Calculated properties

Formula; System; Functional; Remark; Result
GaAs (space group F-43m) doped with 6.9×10²⁰ cm⁻³ Sn occupying 3.12% of the As sublattice; without spin-orbit coupling, periodic arrangement of neutral dopant atoms, undoped bulk r2SCAN cell dimensions; LAK on r2SCAN geometries; not checked against measurements; "spectral weight of the unfolded band at the Fermi surface 62 %; Sn character of the band at the Fermi surface 16 %; host band weight on the substitution site before doping (at the Fermi surface) 2.2 %"
γ-InSe in space group R3m with As on 2% of its Se sites, N(As) = 3.4×10²⁰ cm⁻³; bulk vdW solid, neutral dopant array, 3-fold In-coordinated site in the lower half of the layer (z), undoped-host lattice parameters from r2SCAN+rVV10, site point group 3m, SOC off; TASK on r2SCAN+rVV10 geometries; "not checked against measurements; another form is close in energy, and other methods may prefer it"; "spectral weight of the unfolded band at the Fermi surface 68 %; As character of the band at the Fermi surface 12 %; host band weight on the substitution site before doping (at the Fermi surface) 1.5 %"